Computed values

PET-MAD-S 1.6 (machine-learned potential) gives Rb3Sc3Se2Te4 in C2/m a bulk modulus B0 of 34 GPa.
DFT (PBEsol) gives LiTiPdAl in F-43m a bulk modulus B0 of 126 GPa.
MACE-MPA-0+D3(BJ) (machine-learned potential) gives AsIn3P2Te3Zn3 in Cm a bulk modulus B0 of 60 GPa.
DFT (PBEsol) predicts that Bi4Lu4Pd3Pt in P-43m has a bulk modulus B0 of 95 GPa.
DFT (PBEsol) predicts that AlNb4W3 in Pmmm has a bulk modulus B0 of 221 GPa.
PET-MAD-S 1.6 (machine-learned potential) predicts that NbSi6W2 in C222 has a bulk modulus B0 of 189 GPa.
SevenNet-l3i5 (machine-learned potential) gives O4SiSr2 in I4/mmm a bulk modulus B0 of 130 GPa.
MACE-MPA-0 (machine-learned potential) gives AlTiW in Fmm2 a bulk modulus B0 of 160 GPa.
PET-OMat-S (machine-learned potential) predicts that HfRh2Ta in P-1 has a bulk modulus B0 of 196 GPa.
MACE-MPA-0 (machine-learned potential) predicts that C3Si2Ta in P3m1 has a bulk modulus B0 of 191 GPa.
rVV10 gives Hf2SSe5Zr in Cm a bulk modulus B0 of 36 GPa.
DFT (PBEsol) gives Ir2Mg3RhSn3 in P-62m a bulk modulus B0 of 120 GPa.
hybrid DFT (HSE06) predicts that AlHfNb2 in P4/mmm has a bulk modulus B0 of 136 GPa.
DFT (PBEsol) gives Ba2SbCl in R-3m a bulk modulus B0 of 23 GPa.
PET-OMAD-S (machine-learned potential) gives AlCInSc2 in P4/mmm a bulk modulus B0 of 105 GPa.
hybrid DFT (HSE06) predicts that Co2FeZn in P4/mmm (remark: doubtful: it relaxed to a cell whose proportions differ from the given one's by over 8%) has a bulk modulus B0 of 128 GPa.
DFT (PBEsol) gives GeMgN2 in R-3m a bulk modulus B0 of 200 GPa.
PET-OMat-S (machine-learned potential) predicts that Ag3Mg2Sc2Zn in P-4m2 has a bulk modulus B0 of 71 GPa.
DFT (PBEsol) gives GeSi3TiW in P4/mmm a bulk modulus B0 of 177 GPa.
PET-OMAD-S (machine-learned potential) predicts that LiNaSe in P4/nmm has a bulk modulus B0 of 31 GPa.
DFT (PBEsol) gives Au6InSn in Fm-3m a bulk modulus B0 of 134 GPa.
MACE-MPA-0+D3(BJ) (machine-learned potential) gives Rb2K2Sr3CaAs4 in Fmm2 a bulk modulus B0 of 22 GPa.
DFT (PBEsol) predicts that HgPbS in P3m1 has a bulk modulus B0 of 27 GPa.
DFT (r2SCAN) gives NiPt3Sb4Sc4 in P-43m a bulk modulus B0 of 120 GPa.
PET-OMAD-S (machine-learned potential) gives CdPb5Se6 in C2/m a bulk modulus B0 of 50 GPa.
DFT (PBEsol) gives AlB2 in P6/mmm a bulk modulus B0 of 190 GPa. Measurements on it find a bulk modulus of 170 GPa.
DFT (PBEsol) gives In2LaMg6 in P4/mmm a bulk modulus B0 of 45 GPa.
MACE-MPA-0 (machine-learned potential) gives Ag3Mg2BiO6 in C2/m a bulk modulus B0 of 86 GPa.
hybrid DFT (HSE06) gives AuIrMoV in Pmmm a bulk modulus B0 of 279 GPa.
PET-MAD-S 1.6 (machine-learned potential) predicts that AgHf2Ti in P4/mmm has a bulk modulus B0 of 106 GPa.
MACE-MPA-0 (machine-learned potential) gives FePdNi in I4mm a bulk modulus B0 of 169 GPa.
DFT (PBEsol) predicts that BaPdInAl2 in I4mm has a bulk modulus B0 of 64 GPa.